First-principles data

Q: What does B2GP-PLYP-D3(BJ)//ωB97X-D3(BJ) give for the gas-phase dissociative electron attachment e⁻ + MgFCl → MgF + Cl⁻ (remark: not checked against measurements)?
A: The Eth (thermochemical, 0 K) is 1.15 eV.

Q: What does DFT-r2SCAN give for Te-substituted Si3Ge (P-4m2, 4.17% of the Si sublattice, dopant concentration 1.5×10²¹ cm⁻³) (ordered alloy, periodic array of neutral dopants, site beside 2 Si and 2 Ge, at the undoped r2SCAN lattice, site symmetry mm2, no spin-orbit coupling) (remark: not checked against measurements; another form is close in energy, and other methods may prefer it)?
A: The VBM shift upon doping, with host-core alignment is -0.192 eV, the band-unfolding weight of the VBM state is 92 %, the proportion of the VBM wavefunction residing on Te is 5.7 %, the ΔEC on doping (host-core aligned) is -0.121 eV, the spectral weight retained by the conduction band edge is 89 % and the Te character of the CBM is 3.9 %.

Task: estimate the HSE06 on r²SCAN geometries result for a Zn atom (bonded to 5 O at 1.91 to 2.45 Å) in amorphous In-Zn oxide (In:Zn = 1:1) (defect-free, quenched sample 2) (remark: such values missed their lab check; a learned potential made the glass).
Answer: electric quadrupole interaction constant C_Q(⁶⁷Zn) 22.8 MHz

Q: What does detailed balance with unit sticking on optB88-vdW//rev-vdW-DF2 give for Cu(P(CH3)3)Cp adsorbed on Cu(111) (remark: the same calculation in rev-vdW-DF2 missed its lab check on binding energies)?
A: The log10(k_des/s⁻¹) at 200 °C is 3.1, the log10(k_des/s⁻¹) at 300 °C is 5.6 and the log10(k_des/s⁻¹) at 400 °C is 7.3.